Simulation summary

formula, system, functional, remark, result
uncovered (110) face of molybdenum, "O atom (in C10H14CuO4; bonded to C, and to 2 Mo of the surface; O-C 1.32 Å, O-surface Mo 2.17 to 2.22 Å) of the adsorbed product of the step Cu(acac)2 → Cu(acac)* + acac*, coverage 0.89 per nm²", r²SCAN on r²SCAN+rVV10 geometries, the product may have lower forms, "ground-state q_Bader(O) -1.26 e; Q_Bader of O (final state, incl. core-hole charge) -0.79 e; adsorbate Bader electron gain in the core-hole state (overstates charge transfer) 0.65"
wurtzite AlN doped with 8.33% B on the cation sites, "stress-free, one quasi-random Al44B4N48 cell", r²SCAN+rVV10, not checked against measurements, a lattice parameter 3.061 Å; c 4.906 Å
solid Ru(C16H36Si4)(CO)3 (C16H36Si4 has SMILES C[Si](C)(C)C1=C([Si](C)(C)C)C([Si](C)(C)C)=C1[Si](C)(C)C), "molecular crystal, space group P21/c, 4 formula units per primitive cell", r²SCAN-D4//rev-vdW-DF2, the same calculation in rev-vdW-DF2 missed its lab check on differences between like compounds, energy of sublimation in the static-lattice approximation 115.4 kJ mol⁻¹; estimated sublimation enthalpy ΔH_sub at 298 K (static ΔE_sub − 2RT) 110.4 kJ mol⁻¹; van der Waals (D4) contribution to the static-lattice sublimation energy 85.0 kJ mol⁻¹
uncovered (111) face of aluminum, "N atom (in C2H6N; bonded to 2 C, and to Al of the surface) of the adsorbed product of the step Hf(NMe2)4 → Hf(NMe2)3* + NMe2*, coverage 0.91 per nm²", r²SCAN+rVV10, the product may have lower forms, N–C bond length 1.44 Å; d(N–Al_surf) 1.84 Å; height above the topmost non-hydrogen atom of the adsorbate-free surface 2.4 Å
gaseous MoMe(CO), name: carbonyl(methyl)molybdenum, ωB97M-V//ωB97X-D3(BJ), -, change in cation energy upon geometry optimization from the neutral structure -0.80 eV
clean (111) facet of Cu, "reaction [C2H3O2]* + AlMe3 → Me* + [C2H3O2]AlMe2* (AlMe3 = trimethylaluminium) at a full inhibitor layer of acetic acid (bound by AcOH → C2H3O2* + ½ H2; 6.7 per nm²), less one molecule per cell,, 1.48 nm² cell, gas at 10 Pa", transition-state theory on r²SCAN+rVV10, not checked against measurements; with estimated vibrations, log10 of the prefactor of the reaction from the adsorbed state in s⁻¹ at 250 °C 13.1; log10(k/s⁻¹) from the adsorbed state at 250 °C 4.6
otherwise bromine-terminated Si(001) 2x1 surface, "reaction SiHCl3(g) → SiHCl2* + Cl* (dissociative adsorption) at the two atoms of one dimer (bare Si and bare Si), 2.36 nm² cell", transition-state theory on rev-vdW-DF2//r²SCAN+rVV10, r2SCAN+rVV10 missed its lab check on barriers, log10 k_ads→TS (k in s⁻¹) at 800 °C 10.6; log10 k_ads→TS (k in s⁻¹) at 1000 °C 10.8
elementary step c-[BBB]* → BBB* on Ru(10-15), -, harmonic transition-state theory on rev-vdW-DF2, this method missed its lab check on barriers, log10 of the forward rate constant in s⁻¹ at 200 °C 10.8; log10 of the forward rate constant in s⁻¹ at 300 °C 11.2; log10 of the forward rate constant in s⁻¹ at 400 °C 11.6; base-10 logarithm of the reverse reaction rate constant in s⁻¹ at 300 °C 5.5